DFT results

When cobalt grain boundary diffusion in fcc copper at the Σ9 (114)[1-10] symmetric tilt GB is calculated with r²SCAN (remark: this method missed its lab check), the E_seg relative to the most stable bulk Cu site (negative = bound) is 0.00 eV. We ran r²SCAN on Pt interface diffusion at the Cu(111) ∥ TaN(0001) CSL interface (WC-type TaN, N termination) (commensurate 4:3 interface supercell, rotated 30°, TaN strained -0.6%/-0.6%) (remark: this method missed its lab check; an idealized interface) and found that its E_seg relative to the most stable bulk Cu site (negative = bound) is -0.01 eV.